Relaxed structures from a DFT study of an NbOI2-type monolayer of HfOCl2

They can include metastable forms, forms that only their symmetry keeps from distorting, and reference structures, such as a clean host or a free molecule. Many lattices were held, and may come from another functional.

A free-standing sheet (4 Cl, 2 Hf and 2 O atoms), relaxed in r2SCAN+rVV10:
8
Lattice="3.9265 0 0 0 7.3885 0 0 0 18" pbc="T T F"
Cl 0.049 0.107 7.268
Cl 0.049 3.587 7.269
O 2.012 5.542 8.731
Hf 0.049 5.541 8.949
Hf 0.049 1.847 9.061
O 2.012 1.848 9.279
Cl 0.049 3.801 10.742
Cl 0.049 7.281 10.741

A free-standing sheet (4 Cl, 2 Hf and 2 O atoms), relaxed in r2SCAN+rVV10:
8
Lattice="3.9265 0 0 0 7.3885 0 0 0 18" pbc="T T F"
Cl 0.049 0 7.257
Cl 0.049 3.694 7.257
Hf 0.049 1.847 9
O 2.012 1.847 9
Hf 0.049 5.541 9
O 2.013 5.541 9
Cl 0.049 0 10.743
Cl 0.049 3.694 10.743

A free-standing sheet (4 Cl, 2 Hf and 2 O atoms), relaxed in r2SCAN+rVV10 with the lattice free:
8
Lattice="3.9264 0 0 0 7.3891 0 0 0 18" pbc="T T F"
Cl 0.049 0 7.257
Cl 0.049 3.695 7.257
Hf 0.049 1.847 9
O 2.012 1.847 9
Hf 0.049 5.542 9
O 2.012 5.542 9
Cl 0.049 0 10.743
Cl 0.049 3.695 10.743

A free-standing sheet (4 Cl, 2 Hf and 2 O atoms), relaxed in r2SCAN:
8
Lattice="3.9313 0 0 0 7.4298 0 0 0 18" pbc="T T F"
Cl 0.049 0.113 7.273
Cl 0.049 3.602 7.273
O 2.015 5.573 8.725
Hf 0.049 5.572 8.942
Hf 0.049 1.857 9.068
O 2.015 1.858 9.285
Cl 0.049 3.828 10.736
Cl 0.049 7.316 10.737

A free-standing sheet (4 Cl, 2 Hf and 2 O atoms), relaxed in r2SCAN:
8
Lattice="3.9313 0 0 0 7.4298 0 0 0 18" pbc="T T F"
Cl 0.049 0 7.261
Cl 0.049 3.715 7.261
Hf 0.049 1.857 9
O 2.014 1.857 9
Hf 0.05 5.572 9
O 2.015 5.572 9
Cl 0.049 0 10.739
Cl 0.049 3.715 10.739

A free-standing sheet (4 Cl, 2 Hf and 2 O atoms), relaxed in r2SCAN with the lattice free:
8
Lattice="3.9313 0 0 0 7.43 0 0 0 18" pbc="T T F"
Cl 0.049 0 7.261
Cl 0.049 3.715 7.261
Hf 0.049 1.857 9
O 2.015 1.857 9
Hf 0.049 5.572 9
O 2.015 5.572 9
Cl 0.049 0 10.739
Cl 0.049 3.715 10.739

A free-standing sheet (4 Cl, 2 Hf and 2 O atoms), relaxed in PBEsol:
8
Lattice="3.9351 0 0 0 7.3679 0 0 0 18" pbc="T T F"
Cl 0.049 0.156 7.286
Cl 0.049 3.528 7.286
O 2.017 5.527 8.637
Hf 0.049 5.526 8.889
Hf 0.049 1.842 9.121
O 2.017 1.842 9.372
Cl 0.049 3.84 10.724
Cl 0.049 7.212 10.724

A free-standing sheet (4 Cl, 2 Hf and 2 O atoms), relaxed in PBEsol:
8
Lattice="3.9351 0 0 0 7.3679 0 0 0 18" pbc="T T F"
Cl 0.049 0 7.264
Cl 0.049 3.684 7.264
Hf 0.049 1.842 9
O 2.017 1.842 9
Hf 0.049 5.526 9
O 2.017 5.526 9
Cl 0.049 0 10.736
Cl 0.049 3.684 10.736

A free-standing sheet (4 Cl, 2 Hf and 2 O atoms), relaxed in PBEsol with the lattice free:
8
Lattice="3.935 0 0 0 7.3682 0 0 0 18" pbc="T T F"
Cl 0.049 0 7.265
Cl 0.049 3.684 7.264
Hf 0.049 1.842 9
O 2.017 1.842 9
Hf 0.049 5.526 9
O 2.017 5.526 9
Cl 0.049 0 10.735
Cl 0.049 3.684 10.736

A free-standing sheet (4 Cl, 2 Hf and 2 O atoms), relaxed in LDA:
8
Lattice="3.9146 0 0 0 7.2815 0 0 0 18" pbc="T T F"
Cl 0.049 0.172 7.3
Cl 0.049 3.468 7.3
O 2.006 5.461 8.596
Hf 0.049 5.46 8.864
Hf 0.049 1.82 9.146
O 2.006 1.822 9.413
Cl 0.049 3.813 10.71
Cl 0.049 7.109 10.709

A free-standing sheet (4 Cl, 2 Hf and 2 O atoms), relaxed in LDA:
8
Lattice="3.9146 0 0 0 7.2815 0 0 0 18" pbc="T T F"
Cl 0.049 0 7.274
Cl 0.049 3.641 7.274
Hf 0.049 1.82 9
O 2.006 1.82 9
Hf 0.049 5.461 9
O 2.007 5.461 9
Cl 0.049 0 10.726
Cl 0.049 3.641 10.726

A free-standing sheet (4 Cl, 2 Hf and 2 O atoms), relaxed in LDA with the lattice free:
8
Lattice="3.9146 0 0 0 7.2816 0 0 0 18" pbc="T T F"
Cl 0.049 0 7.274
Cl 0.049 3.641 7.274
Hf 0.049 1.82 9
O 2.006 1.82 9
Hf 0.049 5.461 9
O 2.006 5.461 9
Cl 0.049 0 10.726
Cl 0.049 3.641 10.726

A free-standing sheet (4 Cl, 2 Hf and 2 O atoms), loosely relaxed in r2SCAN+rVV10:
8
Lattice="3.9265 0 0 0 7.3885 0 0 0 18" pbc="T T F"
Cl 0.086 3.77 7.264
Cl 0.086 7.243 7.265
O 2.05 1.816 8.72
Hf 0.087 1.805 8.941
Hf 0.087 5.5 9.06
O 2.05 5.514 9.281
Cl 0.086 0.076 10.738
Cl 0.086 3.549 10.735

A free-standing sheet (8 Cl, 4 Hf and 4 O atoms), loosely relaxed in r2SCAN+rVV10:
16
Lattice="7.8529 0 0 0 7.3885 0 0 0 18" pbc="T T F"
Cl 0.124 0.116 7.266
Cl 4.049 0.113 7.265
Cl 0.124 3.586 7.265
Cl 4.048 3.583 7.265
O 2.086 5.542 8.718
O 6.013 5.542 8.717
Hf 0.122 5.545 8.939
Hf 4.049 5.541 8.939
Hf 4.049 1.848 9.063
Hf 0.123 1.852 9.064
O 2.086 1.853 9.286
O 6.013 1.853 9.284
Cl 0.122 3.81 10.737
Cl 4.051 3.808 10.737
Cl 0.122 7.281 10.736
Cl 4.051 7.278 10.736
